DFT results

Cu (Fm-3m), Cu-site Ge impurity at the 60° dislocation (b = 1/2⟨110⟩), Burgers vector 1/2⟨110⟩, line along ⟨110⟩, glide plane (111), one defect per 7.6 Å of line by PBEsol => Ge nearest-neighbour distance at the dislocation core 2.46 Å, net charge of Ge at the dislocation core from Löwdin population analysis -1.16 e, distance of the lowest-energy site from the dislocation core centre 3.9 Å, ΔV/V (Voronoi) of its most favorable site in the clean core 3.9 %
W (Im-3m), Ge on W's site at the 1/2⟨111⟩ 71° mixed dislocation, Burgers vector 1/2⟨111⟩, line along ⟨111⟩, glide plane (110), one defect per 8.2 Å of line by PBEsol => shortest interatomic distance to Ge in the bulk crystal 2.75 Å, Löwdin atomic charge on Ge (bulk) -0.42 e
GaN (P6$_3$mc), Ge replacing Ga at a mixed edge–screw threading dislocation with an a+c Burgers vector, Burgers vector 1/3⟨11-23⟩, line along [0001], glide plane (1-100), lowest core structure found, one defect per 10.4 Å of line by r2SCAN => nearest-neighbor distance of Ge at the dislocation core, charge state +1 1.82 Å, Löwdin charge on Ge at the dislocation core in charge state +1 1.26 e, lowest-energy site to core center distance (q = +1) 2.2 Å, percentage excess in Voronoi volume, in the pristine core, at its preferred site in charge state +1 1.9 %